compound, space group, case, theory, remark, result
Mg2CaAs2, No. 164, "neutral magnesium vacancy (VMg), at the Mg-rich extreme", DFT-r2SCAN, -, E_f (unrelaxed) 3.81 eV; total magnetic moment change ΔM 0.0 μ_B
Al2ZnGeN4, No. 121, germanium on the aluminum site (GeAl), DD-RSH-CAM, -, charge-state transition level (+1/0) referenced to the VBM 4.83 eV; charge-state transition level (+1/0) under the CBM 0.05 eV
TaGaSr2O6, No. 87, gallium on the tantalum site (GaTa), r²SCAN with HSE06 band edges, further charges may be stable, N_unpaired (q = 0) 2; N_unpaired (q = -1) 1; N_unpaired (q = -2) 0.00
alpha-PbO2-type GeO2, -, "(010) slab, terminated by 2 O over Ge, from the bulk band edges", DFT-r2SCAN, -, ionization potential 8.27 eV
BaNi0.25Co0.75O3, No. 194, random alloy, r²SCAN+U, -, volume 13.3 Å^3/atom
BiSe2, No. 12, "iodine dopant on a selenium site (ISe), 4i site at (0.35, 0, 0.39), under the growth conditions most favorable for the defect", r²SCAN+rVV10 with HSE06 band edges, -, formation energy with the Fermi level at midgap 1.16 eV
RhNiSr2Ge2, No. 72, -, r²SCAN+rVV10, -, energy of exfoliation 54.4 meV/Å^2; exfoliation energy 149 meV/atom; N(E_F) of the monolayer 0.73 per eV per atom; work function W of the 2D sheet 2.69 eV; layer height h from lowest to highest nucleus 5.22 Å
AuAgTeSe3, No. 11, "gold vacancy (VAu), under the most favorable growth conditions for the defect", r²SCAN+rVV10 with HSE06 band edges, further charges may be stable, formation energy in the +1 charge state with the Fermi level at the valence band maximum 0.95 eV; formation energy in the -1 charge state with the Fermi level at the valence band maximum 1.26 eV; formation energy in the -2 charge state with the Fermi level at the valence band maximum 2.15 eV
Ga2Cu2Te3S, No. 5, "(11-1) slab, terminated by Cu over Te, from the bulk band edges", DFT-HSE06, -, ionization potential 5.29 eV
Ba3Ag4Bi4, Immm, "(001) surface, ending in BaBi2 over Ba", r²SCAN+rVV10, -, WF 3.98 eV
AuK3O, No. 221, "(100) slab, terminated by KAu over K2O, from the bulk band edges", DFT-HSE06, -, ionization potential 3.40 eV
Pt2BaO6, No. 162, "(10-11) slab, terminated by 2 O over Pt", DFT-r2SCAN, -, outward displacement of the outermost O atoms relative to the slab centre -0.04 Å